DFT results

compound	symmetry	theory	result
Ca2Pt7GaAs3	I-4m2, no. 119	DFT-r2SCAN	V/N 18.0 Å^3/atom
KCuPuS3	Cmcm, no. 63	DFT-r2SCAN	effective mass of electrons 7.40 m_e
C5H6N2OSe	P21/c, no. 14	r2SCAN+rVV10	mh* along b 1.3 m_e; hole effective mass at 12° from the c* axis 2.3 m_e; valence-band hole effective mass at an angle of 12° to a 4.7 m_e
Hg3BeTe4	P-43m	DFT-HSE06	calculated VBM–CBM gap 0.93 eV